Computed values

Crystal  Space group  Case  Functional  Remark  Result
clean platinum (111) surface  -  ordered monolayer of the phosphonic acid C11H26NO3P (R-PO(OH)2 → RPO3H* + ½ H2, R = 11-aminoundecyl), packing density 5 molecules/nm², 1 per supercell  rev-vdW-DF2  includes a rearrangement of the surface  number of gauche defects in the tails 0 per cell; mean number of surface anchoring bonds 2 per molecule; average O–Pt bond length (molecule–surface) 2.17 Å
gas-phase dissociative ionization e⁻ + NbCl5(NCMe) → NbCl4(NCMe) + Cl⁺ + 2 e⁻  -  NCMe: acetonitrile  PBE0-D3(BJ)//ωB97X-D3(BJ)  not checked against measurements  thermochemical threshold Eth(0 K) 15.81 eV
reaction Al(C2H5)3* → Al(C2H5)2* + C2H5* on Al-terminated RuAl(100) precovered with 1.9 dmbd per nm²  -  1.61 nm² cell, dmbd: 2,3-dimethylbutadiene  rev-vdW-DF2  the layer rearranges into a higher form than its reference, and a lower one may exist  aluminum-carbon distance in the activated complex (bond being broken) 3.48 Å; ν_imag of the transition state (magnitude, slab frozen) 76 1/cm; total net Bader charge of the adsorbed species in the TS geometry -0.39 e; zero-point energy correction to the forward activation energy -0.09 eV
heavily Br-doped γ-InSe (R3m), [Br] = 5.3×10²⁰ cm⁻³ (3.12% of Se sites)  -  bulk layered structure, periodic neutral dopants, site beside 3 In in the upper half of the layer (along z), host r2SCAN+rVV10 lattice, Wyckoff site symmetry 3m, SOC off  TASK on r²SCAN+rVV10 geometries  the same calculation in HSE06 missed its lab check; another form is close in energy, and other methods may prefer it  calculated doping-induced band gap change between the host-like band edges -0.030 eV
Mg adatom on a free-standing 1T-SnS2 monolayer containing a single top-layer S vacancy  -  -  rev-vdW-DF2 on r²SCAN+rVV10 geometries  the same calculation in r2SCAN+rVV10 missed its lab check; a lower state that displaces an atom of the sheet isn't counted  adsorption energy at the most stable site, relative to the isolated atom (positive = bound) 2.71 eV; energy at the most stable site relative to an adatom on the pristine sheet -0.56 eV
INT2 for Zr–O cleavage by H3PO4 in the ZrO2 cluster model Zr(OH)3-OZr(OH)3 in aqueous solution  -  1 further explicit water, etchant at 1 mol/L, a path on which the metal first binds the new group; at this point: with the bond whole and a new group other than water on the metal  B3LYP-D4/C-PCM  -  Zr–O(leaving group) distance 2.245 Å
4H-SiC  P6_3mc, #186  Mo_{i} center, 4H polytype, charge +2, spin 1, about Cs symmetry, nucleus: C with 4 Si at 1.86 to 2.07 Å and 1 Mo at 2.13 Å, 2.13 Å from the atom with the most spin  r²SCAN on HSE06 geometries  the ground state is unsure; in a test radical the isotropic part was over 25% off the all-electron value  isotropic HFCC for ¹³C 9.32 MHz; dipolar ¹³C hyperfine coupling constant T (A∥ = a_iso + 2T) -3.75 MHz
5-atom tantalum nucleus on the surface of monolayer MoTe2  -  most favorable adsorption geometry found, cluster unreacted with the surface  rev-vdW-DF2  the same calculation in r2SCAN+rVV10 missed its lab check; rests on an intact structure that is metastable against reacting with the surface  −E_form per atom of the adsorbed cluster, relative to isolated adatoms (positive = stable) 3.12 eV; detachment energy of one atom to an isolated adatom 4.38 eV; ΔE of fission into supported clusters of size 3 and 2 5.61 eV
Si(100)-(2×1), with one Cl on each dimer atom  -  etch step Cl(g) → Cl (on the site's own Si), with the surface's P-Si and Si-Cl parted, and Si-Cl formed (the first reaction of Cl• near the Si-Si dimer bond of (*Si)2(*SiCl)SiCl; doped with P; P in place of a subsurface Si, two bonds from the site), 1.18 nm² cell  HSE06-D3(BJ)//r²SCAN+rVV10  not checked against measurements; without the halogen atom's spin-orbit coupling  ΔE from the separated reactants to the product -3.14 eV
SiH2I2(a) → SiHI2(a) + H(a) on Si-terminated CoSi2(111) predosed to a coverage of 9.0 Cl atoms/nm²  -  1.12 nm² surface supercell  harmonic transition-state theory on RPBE//rev-vdW-DF2  the surface itself rearranges; the layer rearranges into a higher form than its reference, and a lower one may exist; may include a further rebuilding of the surface  log10 of the reverse rate constant in s⁻¹ at 300 °C, per site at unit coverages 11.9; common logarithm of the reaction probability per surface collision from the gas phase at 300 °C, layer blocking not included -33.4
alpha-quartz SiO2  -  C_{O}-K_{i} pair, total magnetic moment 1 μB for q = +2 and 2 μB for q = +1, metastable configuration at q = +1  HISS  it has rearranged away from the named sites  mass-weighted structural difference ΔQ = (Σ mi ΔR_i²)^½ between charge states +2 and +1 8.89 amu^½ Å; largest single-atom relaxation between charge states +2 and +1 0.78 Å
titanium silicide TiSi2  P6_222, #180  cleavage along the (01-12) plane, C40 structure, cut between atomic planes 0.44 Å apart, with 1 Si per cell outermost on one side and 2 Si per cell on the other  RPBE on rescaled r²SCAN geometries  not checked against measurements  work of cleavage into two relaxed (1×1) surfaces 3.51 J/m2; rigid decohesion energy (sum over both surfaces, no relaxation) 4.04 J/m2; ideal cleavage strength (rigid separation, estimated at the opening where the r2SCAN stress peaks) 28.2 GPa
amorphous Ga2O3  -  108 O atoms, sample 7, generated by quenching, no defect introduced  LAK on r²SCAN geometries  such values missed their lab check; a learned potential made the glass  all-site mean magnitude of C_Q (e²qQ/h) for ¹⁷O 4.97 MHz; site-averaged magnitude of the ¹⁷O NMR quadrupolar coupling C_Q (99 sites with 3 metal atoms in the first coordination shell) 5.14 MHz; site-averaged magnitude of the ¹⁷O NMR quadrupolar coupling C_Q (7 sites with 4 metal atoms in the first coordination shell) 2.43 MHz
hafnium boride HfB2  P6/mmm, #191  Ca_{Hf} center  PBEsol on r²SCAN geometries  not checked against measurements; may not be converged with the cell's size  heat of solution of calcium (references: bulk Ca and bulk Hf) 2.56 eV
AlCpI2 adsorbed on Al-terminated D023-ZrAl3(110)  -  -  r²SCAN+rVV10//rev-vdW-DF2  the same calculation in rev-vdW-DF2 missed its lab check; some starts fell apart, so it may be short-lived  adsorption energy ΔE_ads (exothermic negative) -2.43 eV; reaction energy to form it from solid aluminum and gaseous CH4, HI and H2 2.02 eV
amorphous In-Ga-Zn-O (In:Ga:Zn = 2:3:1)  -  Ga atom (bonded to 5 O at 1.86 to 2.09 Å), sample 8, generated by quenching, no defect introduced  r²SCAN with semicore states  such values missed their lab check; a learned potential made the glass  gallium-71 quadrupolar coupling C_Q -21.2 MHz
aluminum nitride AlN  -  Ca_{Al}-V_{N} pair, charge +1, spin 1/2, about Cs symmetry, nucleus: N with 4 Al at 1.85 to 1.91 Å, 1.85 Å from the atom with the most spin, mean of 2 alike  r²SCAN on HSE06 geometries  -  e²Qq/h (¹⁴N) 0.45 MHz; N↑ − N↓ in the atom's Voronoi cell 0.037 electrons
bare InN(10-10)  -  reaction Ga(C2H5)3(g) → Ga(C2H5)2* + C2H5* (dissociative adsorption; Ga(C2H5)2 goes to the N atom and C2H5 to the In atom) at two top atoms that face each other across a trough (bare In and bare N), surface cell area 1.61 nm²  r²SCAN+rVV10  -  d_Ga-N (new bond, final state) 1.94 Å; d_C-In (new bond, final state) 2.20 Å
amorphous oxide of In and Ga in the atomic ratio 1:1  -  O atom (bonded to 2 In and 1 Ga; 3.88 Å from the defect) at interstitial H (charge -1; as a hydroxyl; nearest metals Ga at 2.6 Å, In at 2.6 Å, In at 2.6 Å, Ga at 3.1 Å and In at 3.2 Å)  r²SCAN  not checked against measurements; a learned potential made the glass; it may ionize in a larger cell; metals trap two of the electrons, and in HSE06 such forms are almost never as stable as charge +1; includes a lasting rearrangement of the glass; without the cell's charged background, about 0.2 eV higher per unit of positive charge; with the core hole its sign may differ  O 1s binding energy shift in the initial-state approximation, relative to the O mean in the pristine film -0.36 eV; ΔEB(O 1s, initial state) with respect to the same site in the defect-free cell -0.08 eV
gas-phase dissociation SiF3(hmds) → SiF2(hmds) + F  -  hmds: bis(trimethylsilyl)amido  r²SCAN-D4//ωB97X-D3(BJ)  not checked against measurements  bond dissociation energy (BDE) at 0 K 6.87 eV
polar Pca2₁ orthorhombic Hf0.5Zr0.5O2  -  (101) film with εxx = εyy = +2% in the film plane, one Hf16Zr16O64 SQS supercell, all polar units switched together via the tetragonal phase  PBEsol  the same calculation in r2SCAN+rVV10 missed its lab check; the tetragonal structure is distorted; real films switch at far lower fields  intrinsic coercive field for forward switching, from the steepest slope of the energy path 10.3 MV/cm; backward intrinsic coercive field (maximum-slope estimate from the switching path) 9.9 MV/cm
hexagonal wurtzite Zn0.67Mg0.33O(0001) slab between the Al-terminated (001) surfaces of two NiAl electrodes shorted together  -  N = 8 cation planes, zigzag-chain ordering of the minority cation, NiAl (CsCl type) strained to the film, monodomain  r²SCAN+rVV10  not checked against measurements; an interface reacted; carriers spilled into the film in r2SCAN+rVV10, so barriers and fields reflect a pinned band edge, not the interface  out-of-plane zero-field polarization of the structure at the film center, relative to the layered hexagonal phase 84.0 μC/cm2
reaction MoO2(acac)2* → MoO(acac)2* + O* on Mo(110) precovered with 9.1 NH per nm²  -  1.75 nm² cell, acac: acetylacetonate  r²SCAN+rVV10//rev-vdW-DF2  the same calculation in rev-vdW-DF2 missed its lab check on clean surfaces' barriers; the layer rearranges into a higher form than its reference, and a lower one may exist; the layer has a lower arrangement that the search missed; the barrier may be too high, as the path starts above the reactants' lowest state  activation energy (Ea) relative to the adsorbed reactant state 2.43 eV
aqueous cleavage of the Si-H bond of Si-H at a corner of a ten-atom cage cut from silicon and capped with H, as on a (111) face (a cluster model of silicon) by water (helped by NH3)  -  microsolvated by 3 extra waters, 1 mol/L etchant, associative route  ωB97M-V/C-PCM//B3LYP-D4  this method missed its lab check; the change with temperature is unreliable  common logarithm of the transition-state theory (TST) rate per bond per second in 1 molar etchant at 80 °C -7.8